crystal & case & theory & remark & result \\
\hline
reaction Ru(acac)* + O* → Ru(CH3C(O)CHC(CH2)O)* + OH* on Ru(0001) & acac: acetylacetonate & rev-vdW-DF2 & this method puts whole depositions too far uphill & reaction energy for separately adsorbed reactants and products 0.01 eV \\
the reaction NCCN* → 2 CN* on Ir(211) & - & RPBE//rev-vdW-DF2 & not checked against measurements & reaction energy for separately adsorbed reactants and products -1.01 eV \\
Ge-terminated Si(001)-(2×1), clean apart from the reaction site, with Ge as the top atomic layer & reaction SiH2* → SiH* + H* (decomposition of an adsorbed fragment; the group's H moves to a surface Ge atom that is two bonds from its site) bridging the two atoms of one dimer (Ge and Ge), 2.36 nm² slab cell & rev-vdW-DF2//r²SCAN+rVV10 & not checked against measurements; the path was followed in a higher electronic state & energy of reaction 0.65 eV \\
bare TiN(100) slab & reaction Mo(NtBu)2(NMe2)2 → Mo(NtBu)2(NMe2)* + NMe2* (Mo(NtBu)2(NMe2)2 = bis(tert-butylimido)bis(dimethylamido)molybdenum) at a full inhibitor layer of ethanol (bound by EtOH → C2H5O* + ½ H2; 6.7 per nm²), less one molecule per cell,, lateral cell area: 1.78 nm² & r²SCAN+rVV10 & not checked against measurements; a product has no bond to the surface, and might desorb & final-state energy with products adsorbed, relative to reactants at infinite separation 0.38 eV \\
dimerized Si(100)-(2×1) surface saturated with one Cl atom per dimer atom & reaction SiH3Me → SiH2Me* + H* (opening one of the surface's Si-Si bonds; SiH3Me = methylsilane), lateral cell area: 1.18 nm² & HSE06-D3(BJ)//r²SCAN+rVV10 & not checked against measurements & final-state energy with products adsorbed, relative to reactants at infinite separation 0.67 eV \\
*SiH(CH$_3$)$_2$ → *Si(CH$_3$)$_2$ + *H over Mo(110) & - & r²SCAN+rVV10//rev-vdW-DF2 & not checked against measurements & reaction energy for separately adsorbed reactants and products -0.16 eV \\
amorphous Si3N4 with 4.3 NH2 and 4.3 NH per nm² & reaction [C4H11N]* + HfCl4 → [C4H11N]·HfCl4* at a full inhibitor layer of butylamine (bound by BuNH2 → C4H11N*; 1.7 per nm²), 1.16 nm² cell & r²SCAN+rVV10 & not checked against measurements; its edge-sharing tetrahedra may be unusually reactive; one patch of a glass that a learned potential made; the reference layer relaxed to a lower form; the slab has a lower form & final-state energy with products adsorbed, relative to reactants at infinite separation -1.54 eV \\
reaction Rh(cod)(Cp)* → Rh(cyclo[CCHCHCHCH])(cod)* + H* on Rh(111) & cod: 1,5-cyclooctadiene & RPBE//rev-vdW-DF2 & this method puts whole depositions too far uphill & reaction energy for separately adsorbed reactants and products -1.05 eV \\
surface reaction CH$_2$CCH* + O* ⟶ CH$_2$CC* + OH* on the Cu(111) slab & - & rev-vdW-DF2 & not checked against measurements & reaction energy for separately adsorbed reactants and products -0.17 eV \\
the reaction SiHCl3* → SiHCl2* + Cl* on Mo/Si-terminated tetragonal MoSi2(110) & - & optB88-vdW//rev-vdW-DF2 & not checked against measurements & reaction energy for separately adsorbed reactants and products -0.31 eV \\
the reaction CH3CHC(CH)CHCHCH* → CHCHCHCCH* + CH3CH* on Si-terminated CoSi2(111) & - & optB88-vdW//rev-vdW-DF2 & not checked against measurements & reaction energy for separately adsorbed reactants and products 0.04 eV \\
reaction Sc(CH$_3$)Cl$_2$* + H* → ScCl$_2$* + CH$_4$* on the Al/Sc-terminated Al$_3$Sc(111) surface & - & optB88-vdW//rev-vdW-DF2 & this method puts whole depositions too far uphill & reaction energy for separately adsorbed reactants and products 0.07 eV \\
bare C54-TiSi2(001) & reaction MoO2Cl2 → MoOCl2* + O* at a full inhibitor layer of aniline (bound by aniline → C6H6N* + H*; 4.5 per nm²), 1.57 nm² cell & r²SCAN+rVV10 & not checked against measurements; the slab has a lower form & final-state energy with products adsorbed, relative to reactants at infinite separation -1.13 eV \\
methylated silica glass (SiCOH) with three Si atoms per methyl group (simulation cell Si$_{30}$C$_{10}$O$_{55}$H$_{30}$) & reaction Si-CH3 + H2 → Si-H + CH4 of one molecule with one Si-CH3 bond, single typical site: bond length 1.84 Å, Si under attack with 3 O and 1 C neighbors, departing C with 3 H and 1 Si neighbors and angles to the bond of 111°, 111° and 111° & r²SCAN on r²SCAN+rVV10 geometries & the same calculation in r2SCAN+rVV10 missed its lab check on reaction energies; the glass is a bond-switching model & reaction energy (relative to the gas-phase molecule and pristine glass, by-product in the gas phase, negative if exothermic) -0.12 eV \\
amorphous SiO$_2$ surface with an OH density of 4.1 nm⁻² & reaction O-H* + Ti(NMe2)4 → O-Ti(NMe2)3* + HNMe2 (Ti(NMe2)4 = tetrakis(dimethylamido)titanium), lateral cell area: 1.45 nm² & optB88-vdW//r²SCAN+rVV10 & not checked against measurements; one patch of a glass that a learned potential made; the slab has a lower form & final-state energy with products adsorbed, relative to reactants at infinite separation -1.69 eV; energy of the separated products relative to the separated reactants -1.51 eV; by-product desorption energy 0.17 eV \\
loss of one H atom from adsorbed CH$_3$CH$_2$CH$_3$ to the surface, forming CH$_3$CH$_2$CH$_2$* and H*, on Si-terminated NiSi$_2$(111) & - & r²SCAN+rVV10//rev-vdW-DF2 & not checked against measurements & reaction energy for separately adsorbed reactants and products -0.60 eV \\
the reaction CH3CH2CH3* → CH3CH2CH2* + H* on Co(0001) & - & optB88-vdW//rev-vdW-DF2 & not checked against measurements & reaction energy for separately adsorbed reactants and products 0.16 eV \\
reaction AlHCl(a) → AlH(a) + Cl(a) on Al-terminated γ-TiAl(110) & - & optB88-vdW//rev-vdW-DF2 & this method puts whole depositions too far uphill & reaction energy for separately adsorbed reactants and products 0.18 eV \\
amorphous Al$_2$O$_3$ surface with an OH density of 7.2 nm⁻² & reaction [C6H5O]* + MoCl5 → Cl* + [C6H5O]MoCl4 at a full inhibitor layer of phenol (bound by phenol + OH* → C6H5O* + H2O; 3.6 per nm²), less one molecule per cell,, lateral cell area: 1.11 nm² & HSE06-D3(BJ)//r²SCAN+rVV10 & not checked against measurements; one patch of a glass that a learned potential made; the separated products may be too high; the slab has a lower form & energy of the separated products relative to the separated reactants 0.24 eV \\
chain-C6(ad) → CCCC(ad) + C2(ad) on the Si termination of Mo$_3$Si(110) & chain-C6: a chain of bare carbon atoms & rev-vdW-DF2 & not checked against measurements & reaction energy for separately adsorbed reactants and products 0.09 eV \\
elementary step *SiClOC(CH$_3$)(CHC(CH$_3$)(O)) → *acac + *SiCl over RuSi(110) (CsCl-type, Ru/Si-terminated) & acac: acetylacetonate & r²SCAN+rVV10//rev-vdW-DF2 & not checked against measurements & reaction energy for separately adsorbed reactants and products 0.55 eV \\
formation of CCHCHCC* and H* from CCHCHCHC* on the Al/Ni-terminated NiAl(110) slab with O preadsorbed at an areal density of 8.5 nm⁻² & simulation cell of 0.94 nm² in the surface plane & optB88-vdW//rev-vdW-DF2 & not checked against measurements; the layer rearranges into a higher form than its reference, and a lower one may exist & reaction energy for separately adsorbed reactants and products 1.40 eV \\
reaction AlCpI2* → AlI2* + (Cp)* on Al-terminated θ-CuAl2(001) & - & optB88-vdW//rev-vdW-DF2 & this method puts whole depositions too far uphill; an adsorbate has partly split & reaction energy for separately adsorbed reactants and products -0.07 eV \\
W (110), bare & reaction Hf(NMe2)4 → C8H23HfN4* + H* (by C-H scission; Hf(NMe2)4 = tetrakis(dimethylamido)hafnium) at a full inhibitor layer of C6H6 (bound by C6H6 → C6H5* + ½ H2; 2.7 per nm²), lateral cell area: 1.48 nm² & rev-vdW-DF2//r²SCAN+rVV10 & not checked against measurements; a product has no bond to the surface, and might desorb & final-state energy with products adsorbed, relative to reactants at infinite separation 0.30 eV \\